Computed values

At the r²SCAN level, monoclinic Ca4IrRh3Ag2 in Cm, no. 8 shows a ΔEf of -0.32 eV atom⁻¹. According to r²SCAN, orthorhombic Hf2Nb2C3N in Pmmm, no. 47 has a ΔEf of -1.14 eV atom⁻¹. According to AM05, monoclinic Ti3Nb2AlRu6 in C2/m, no. 12 (remark: doubtful: it includes the strain energy of another functional's geometry) has a ΔEf of -0.57 eV atom⁻¹. According to HSE06, rhombohedral Ca2Au3Si in R-3m, no. 166 has a ΔEf of -0.53 eV atom⁻¹. At the PET-OMat-S (machine-learned potential) level, rhombohedral In3Al2N3Sb2 in R3m, no. 160 shows a ΔEf of -0.05 eV atom⁻¹. At the PBEsol level, cubic Ta2NbIr in Fm-3m, no. 225 shows a ΔEf of -0.39 eV atom⁻¹. According to PBEsol, orthorhombic K3AgCl4 in Cmmm, no. 65 has a ΔEf of -1.57 eV atom⁻¹. According to PBEsol, orthorhombic V2Fe in Cmcm, no. 63 has a ΔEf of -0.18 eV atom⁻¹.